Simulation summary

DFT-PBEsol predicts that orthorhombic intermetallic SrPd$_2$Bi(100) surface (Pna2$_1$, orthorhombic) (11.6 Å film) has a near-Fermi-level density of states (DOS, window half-width ≈ 0.2 eV) of 0.319 states/eV per atom. DFT-HSE06 gives rhombohedral intermetallic Ti$_2$Mo$_3$(11$\bar{2}$0) surface (R$\bar{3}$m, rhombohedral) (6.6 Å film) a near-Fermi-level density of states (DOS, window half-width ≈ 0.2 eV) of 0.743 states/eV per atom. DFT-r2SCAN gives the (11-20) surface of Ti2In2N (R-3m) (9.4 Å film) a near-Fermi-level density of states (DOS, window half-width ≈ 0.2 eV) of 0.520 states/eV per atom. SOGGA gives orthorhombic intermetallic V$_{11}$Ru(001) surface (Immm, orthorhombic) (6.2 Å film) a near-Fermi-level density of states (DOS, window half-width ≈ 0.2 eV) of 1.512 states/eV per atom. DFT-PBEsol gives a thin film exposing the (001) face of intermetallic Au$_2$Ag$_3$Zn$_6$ (about 10 Å thick (on the ordered crystal's own axes)) (remark: doubtful) a near-Fermi-level density of states (DOS, window half-width ≈ 0.2 eV) of 0.305 states/eV per atom. DFT-r2SCAN predicts that the (001) surface of WRu12 (Im-3) (10.7 Å film) has a near-Fermi-level density of states (DOS, window half-width ≈ 0.2 eV) of 1.192 states/eV per atom. DFT-HSE06 predicts that monoclinic intermetallic RhCo$_3$Ni$_2$Al$_6$(001) surface (C2/m, monoclinic) (18.3 Å film) has a near-Fermi-level density of states (DOS, window half-width ≈ 0.2 eV) of 0.208 states/eV per atom, a spin polarisation in the vicinity of the Fermi level of 19.94 % and a maximum spin magnetic moment on a single atom of 1.609 Bohr magnetons. DFT-r2SCAN predicts that perovskite gadolinium nickelate(100) surface (Pnma, orthorhombic) (8.2 Å film) has a near-Fermi-level density of states (DOS, window half-width ≈ 0.2 eV) of 0.148 states/eV per atom, a spin polarisation in the vicinity of the Fermi level of 84.97 % and a maximum spin magnetic moment on a single atom of 6.925 Bohr magnetons. MS-PBEl predicts that a (11$\bar{2}$0) slab of hexagonal hafnium nickel phosphide (HfNiP) (P6$_3$/mmc, hexagonal) (5.5 Å film) has a near-Fermi-level density of states (DOS, window half-width ≈ 0.2 eV) of 0.745 states/eV per atom. optB88-vdW predicts that tetragonal intermetallic Ti$_2$NbRu$_3$ (P4/mmm, tetragonal) has a near-Fermi-level density of states (DOS, window half-width ≈ 0.2 eV) of 0.624 states/eV per atom. TASK predicts that monoclinic intermetallic Cu$_7$Al$_3$(100) surface (C2/m, monoclinic) (12.8 Å film) has a near-Fermi-level density of states (DOS, window half-width ≈ 0.2 eV) of 0.313 states/eV per atom. DFT-HSE06 predicts that orthorhombic intermetallic Nb$_3$Mo$_2$Ru(010) surface (Cmmm, orthorhombic) (20.2 Å film) has a near-Fermi-level density of states (DOS, window half-width ≈ 0.2 eV) of 0.491 states/eV per atom.